First-principles data

1. cuprostibite (dicopper antimonide): DFT (PBEsol) (remark: not checked against measurements) ħ²ω_p² (Drude, E ∥ a) 47.4 eV², ħ²ω_p² (Drude, E ∥ c) 35.1 eV²
2. Ca2HfO4 in Pbca: DFT-LDA static k value (at 0 K) 17.9
3. C in Fd-3m, Re on C's site: HSE06 hybrid DFT (remark: not converged with the cell's size) zero-phonon line energy E_ZPL for capture of a hole by the defect with charge -1 3.21 eV, structural relaxation energy after a defect of charge -1 captures a hole 0.04 eV, emission peak energy for radiative hole capture in charge state -1 3.17 eV, PL FWHM (300 K, hole capture, initial charge -1) 0.11 eV
4. AlMe2Cl adsorbed on bare β-Si3N4(10-10), coverage 0.76 per nm², reacted: split into AlCH3 (on N), CH3 (on Si) and Cl (on Si), 1 Al-C and 1 Al-Cl bonds opened: r²SCAN+rVV10 (remark: not checked against measurements; counts from the monomer, though the vapour can be largely dimers) reaction energy for chemisorption from the gas, with reaction at the surface (negative = exothermic) -7.45 eV
5. initially clean Ru(0001) after adsorption of 7.9 O atoms per nm², in-plane supercell area: 0.76 nm2: RPBE//r²SCAN+rVV10 (remark: r2SCAN+rVV10 missed its lab check on level shifts) work function 5.54 eV, Δφ vs. the unmodified surface 0.75 eV
6. an O vacancy in amorphous InGaZnO4, mean over 4 sites with 2 In + 1 Ga around the O site, Fermi level at the conduction band minimum, against ½O2: HSE06 hybrid DFT (remark: a learned potential made the glass; not checked against measurements) E^f (q = +2) 3.52 eV
7. gaseous RhF(CO)2⁺, doublet, cation of: dicarbonylfluororhodium: ωB97X-D3(BJ) Rh–F distance 1.851 Å, center-to-ligand d_min(Rh–C) 1.899 Å, longest Rh–C distance from the central atom to a ligand 1.994 Å, C–Rh–C valence angle 92 °, minimum C-Rh-F angle 96 °, largest angle subtended at Rh by C and F 173 °
8. NNN⁺ + H + 2e⁻ channel in electron ionization of gaseous HN3, parent molecule: hydrazoic acid: CCSD(T)//ωB97X-D3(BJ) thermodynamic threshold energy at 0 K 14.80 eV